DFT results

At the rev-vdW-DF2//r2SCAN+rVV10 level, the reaction PH3(g) → PH2* + H* (dissociative adsorption; PH2 goes to the Si atom and H to the Ge atom) at the two atoms of one dimer (bare Si and bare Ge) on H-terminated Si(001)-(2×1) except at the reaction site (surface supercell of 2.36 nm²) (remark: r2SCAN+rVV10 missed its lab check on barriers) shows an Ea from the adsorbed state of 0.73 eV, a relative energy of the transition state (zero = separated reactants) of -0.33 eV and an activation energy of the reverse reaction of 1.50 eV.